First-principles data

RbScHf2O6 [Amm2], at 7.5 GPa; r2SCAN; distance from Hf to its farthest first-shell neighbor 2.121 Å; volumetric change -4.460 %
WMoN2 [Pmm2, no. 25], uniaxially strained by -1.5% along [001], zero transverse strain; PBE; computed energy band gap 0.00 eV
B3AlP2Sb2 [Amm2, no. 38]; PBE; incompressibility 92 GPa
RuCuAl2 [P4/mmm, no. 123]; PBEsol; formation energy -0.50 eV/atom
gallium antimonide-I, biaxially strained by +1% in the (001) plane; RPBE+D3; cell volume per atom 29.9 A^3/atom
Hf2I3Br3 [Pm, no. 6]; PBE+D3(BJ); formation energy -1.37 eV/atom
WSiC2 [Cm, no. 8], uniaxial [100] strain of +1%; r2SCAN; elastic strain energy 1.194 meV atom⁻¹; uniaxial normal stress (compression negative) 3.397 GPa
CrSi2 (chromium disilicide) [I4/mmm, no. 139]; AM05 (remark: doubtful: it includes the strain energy of another functional's geometry); relative energy E_rel (reference: P6422 structure) -12.66 meV atom⁻¹
Al3PAs2 [Cm]; PET-OMat-S (machine-learned potential); incompressibility 72 GPa
BaSi6N8 [Imm2, no. 44], biaxially strained by +1% in the (100) plane; MACE-MPA-0 (machine-learned potential); elastic strain energy 2.472 meV atom⁻¹; ⟨σ∥⟩ (tension positive) 3.204 GPa
AsSbSeTe2 [Imm2, no. 44]; PET-MAD-S 1.6 (machine-learned potential); formation energy 0.05 eV/atom
HfTi3Si4 [Pmmm, no. 47]; PBEsol; cell length a 3.681 Å; lattice parameter b 4.234 Å; c 7.619 Å; density ρ 6.075 g/cm^3; average nearest-neighbor distance 2.630 Å; shortest Si–neighbor distance in the first coordination shell 2.601 Å